Computed values

At the rev-vdW-DF2 level, SiF2 adsorbed on Ni/Si-terminated NiSi(010) (axes b < a < c) (remark: this method missed its lab check on binding energies; some starts fell apart, so it may be short-lived) shows a Gibbs free energy change on adsorption (harmonic) at 200 °C and 10 Pa of -0.86 eV, a Gibbs free energy change on adsorption (harmonic) at 300 °C and 10 Pa of -0.60 eV and a Gibbs free energy change on adsorption (harmonic) at 400 °C and 10 Pa of -0.35 eV.
At the r2SCAN+rVV10 level, the reaction Si-CH3 + NH3 → Si-NH2 + CH4 of one molecule with one Si-CH3 bond in hydrogenated amorphous SiCN with 39 atomic percent hydrogen (simulated as Si36N22C28H54) (reaction product from one 1.86 Å bond picked for low TS energy, with 2 N and 2 C on the attacked Si and 3 H and 1 Si on the leaving C, whose other bonds made 110°, 111° and 112° with the reacting bond) (remark: the glass is a bond-switching model) shows a Si–N_mol distance at the attacked Si of 1.71 angstrom.
At the ωB97X-D3(BJ) level, gaseous BFBr2 (name: dibromofluoroborane) shows a zero-point energy of 0.223 eV.
At the r²SCAN level, an interstitial N atom (N_i) in Al (aluminum) (Fm-3m) (remark: not checked against measurements) shows a site energy of N relative to its most favourable site, E_f − E_f,min of 0.00 eV.
According to r2SCAN+rVV10, the reaction Si-CH3 + H2O → Si-OH + CH4 of one molecule with one Si-CH3 bond in organosilicate glass (SiCOH) with one methyl group to three Si (modelled as Si30C10O55H30) (at one 1.83 Å bond picked as typical, with the attacked Si bonded to O at 1.61, O at 1.63, O at 1.65 and C at 1.83 Å, and the leaving C to 3 H and 1 Si at angles of 110°, 111° and 112° to the bond, with the molecule beside it, before it reacts) (remark: the glass is a bond-switching model) has a Bader atomic charge Q of the attacked silicon centre of 3.14 e, a Bader charge q(C) of the leaving atom of -0.82 e, a partial charge (Bader) on the molecule's O of -1.23 e and a Bader charge on the transferred H atom of 0.61 e.
At the ωB97M-V//ωB97X-D3(BJ) level, the gas-phase dissociative electron attachment e⁻ + Nb(SiH3)F4 → NbF4⁻ + SiH3 (remark: not checked against measurements) shows a thermochemical onset at 0 K of 0.09 eV.
According to r2SCAN on HSE06 geometries, a Hf-site vacancy (V_Hf) in HfSiO4 (hafnium silicate) (I41/amd) (charge -1, spin 1/2, about C1 symmetry, nucleus: O with 1 Si at 1.63 Å and 2 Hf at 2.11 to 2.33 Å, 2.74 Å from the atom with the most spin) (remark: this charge is never the stable one; in a test radical the isotropic part was over 25% off the all-electron value) has a ¹⁷O hyperfine coupling (Axx + Ayy + Azz)/3 of -8.37 MHz and an anisotropic part b of the ¹⁷O hyperfine interaction (A∥ = a_iso + 2b) of -7.38 MHz.
At the LAK level, koutekite (Cu5As2) (r2SCAN-optimized geometry with lattice parameters c < a < b) shows a ballistic conductance per unit area across the (001) plane of 0.519 ×10¹⁵ S/m², a ballistic conductance per unit area across the (100) plane of 0.527 ×10¹⁵ S/m², a ballistic conductance per unit area across the (010) plane of 0.513 ×10¹⁵ S/m², a ballistic conductance per unit area across the (110) plane of 0.527 ×10¹⁵ S/m², a ballistic conductance per unit area across the (101) plane of 0.530 ×10¹⁵ S/m² and a ballistic conductance per unit area across the (011) plane of 0.512 ×10¹⁵ S/m².